Q: What does PBEsol give for hexagonal Pd2Si?
A: The density is 9.616 g/cm³, the mean distance to the nearest neighbour is 2.456 Å, the lattice constant a is 6.467 Å, the lattice constant c is 3.446 Å and the mean distance from Si to its 9 nearest neighbours is 2.528 Å.
Measurements on it find a density of 9.6 g/cm³ and a = 6.49, c = 3.43 Å (C22).

Q: What does PBEsol give for Ni3PdGe2Si2 [Pm]?
A: The density is 7.621 g/cm³, the mean distance to the nearest neighbour is 2.333 Å, the lattice constant a is 5.338 Å, the lattice constant b is 3.413 Å, the lattice constant c is 5.788 Å and the β of the conventional cell is 90.07 °.